Within r2SCAN+rVV10, a surface W atom (bonded to H, O and 10 W; 1.1 Å below the adsorbate-free surface's top heavy atom) beside the adsorbed product of the step N2H4 → NHNH2* + H* (N2H4 dissociates at a bond to H) on W(110) slab with a p(2×1) array of O adatoms in threefold-coordinated hollows (½ monolayer) (coverage 0.88 per nm²) (remark: the product may have lower forms) is found to have a bond length d(W-H) of 1.85 Å, a bond length d(W-O) of 2.07 Å, a length of the shortest tungsten–tungsten bond of 2.63 Å and a longest W-W bond distance of 3.22 Å.